Within HSE06, B on Ga's site in ZnInGaO4 (R3m) (remark: the carriers may be the host's own; a charge may not be stable; the host's gap may be too narrow) is found to have a transition level above valence band (+2/+1) of 0.69 eV and a transition level below conduction band (+2/+1) of 2.35 eV.
Within r2SCAN+rVV10 with spin–orbit coupling, Mn-doped 2H-WS2 monolayer (free-standing) with Mn replacing W and a neighbouring adsorbed H atom (remark: such values missed their lab check) is found to have a transition level above valence band (+1/0) of 0.20 eV, a transition level below conduction band (+1/0) of 1.51 eV, a transition level relative to the vacuum level (+1/0) of -5.52 eV, a transition level above valence band (0/-1) of 1.22 eV, a transition level below conduction band (0/-1) of 0.50 eV and a transition level relative to the vacuum level (0/-1) of -4.51 eV.